According to r2SCAN with HSE06 band edges, a substitutional Mo impurity at the Cu site in cuprite Cu2O has a zero phonon line (hole capture at charge 0) of 1.03 eV, a relaxation energy (hole capture at charge 0) of 0.27 eV, a mean phonon energy (hole capture at charge 0) of 17 meV, a lower bound on the Huang Rhys factor (hole capture at charge 0) of 15.9, a classical barrier to nonradiative capture (hole capture at charge 0) of 0.54 eV and an emission width at 300 K (hole capture at charge 0) of 0.28 eV.
According to PBEsol on r2SCAN+rVV10 geometries, rutile-type TiO2 with 2 substitutional Sc on the Ti sublattice and 1 vacancy on the O sublattice per 8-formula-unit cell (lowest-energy ordering sampled, (110) thin film, biaxial misfit strain of -2%, Imm2 structure, undistorted rutile axes labeled so that a ≤ b) (remark: not checked against measurements; for one orientation of the dopants) has a mean Born effective charge of Ti along a of 5.23 e, a mean Born effective charge of Ti along b of 5.23 e, a mean Born effective charge of Ti along c of 6.00 e, a mean Born effective charge of Sc along a of 4.13 e, a mean Born effective charge of Sc along b of 4.13 e and a mean Born effective charge of Sc along c of 4.99 e.
At the LAK level, an O vacancy in a stack of amorphous Al2O3 between TaN(001) electrodes with 4.8 more O per nm² (5.7 Å from the electrode's outer plane at interface 2, in the amorphous Al2O3, at a site bonded to 3 Al, 8.0×10¹³ per cm²) (remark: one site in one model; includes a wider rearrangement of the stack; not checked against measurements) shows a formation energy at the electrode's Fermi level (against O2 molecules) of 6.77 eV, a scavenging energy to move this site's O into the electrode (negative if favourable) (between the electrode's inner atoms) of 5.31 eV and an energy to move this site's O to the nearer interface (negative if favourable) of 3.64 eV.
At the ωB97M-V/SMD//B3LYP-D4 level, F⁻-induced Ge-Ge bond breaking in Ge(GeH3)2(OH)-GeH3 (a germanium cluster model) in water (adduct-free direct pathway, 1 M etchant, 3 added explicit waters) (remark: this method missed its lab check) shows an electronic energy of the reactant complex relative to the separated reactants of -44.4 kJ/mol, an electronic energy of the intermediate relative to the separated reactants (with the bond broken and a new group on the center) of 40.2 kJ/mol, an electronic energy of the second transition state relative to the separated reactants (H transfer) of 81.8 kJ/mol and an electronic energy of the product complex relative to the separated reactants of 4.6 kJ/mol.